DFT results

PrBiSe2Cl2 (space group P4mm), on the lattice of PrBiTe2Cl2
functional: PBE+D3(BJ)
magnetic moment: 0.33 μB/atom

Gd$_5$Re$_2$C$_7$ (space group Cmmm)
functional: PBE+U
magnetic moment: 2.53 μB/atom